When the C_Si–H_i complex in α-quartz silicon dioxide (P3_221, #154) (charge -1, atom: C with 1 H at 1.09 Å and 3 O at 1.40 to 1.41 Å, part of the defect) is calculated with HSE06 ΔSCF on r²SCAN geometries (remark: such values missed their lab check), the core-level C 1s binding-energy shift (relative to C on Si's site at charge 0) is -3.99 eV.